Computed values

[HSE] IrSbP (P21/c), +1.6% biaxial strain in the (001) plane, other dimensions held: theoretical E_gap = 1.4 eV
[HSE06@PBE] Cd2SeTe (P-4m2): theoretical E_gap = 1.2 eV